NiRu in P4/mmm by DFT (PBEsol) => formation energy 0.2 eV per atom
VTaC2 in Pmm2 by DFT (PBEsol) => density of states within about 0.4 eV of the Fermi level 0.854 states/eV per atom, largest spin moment on one atom 0.000 μB